Simulation summary

At the DFT (LDA) level, Al4Cu15 (P4/mmm) (+1.5% (001) biaxial strain) shows a calculated band gap of 0.00 eV.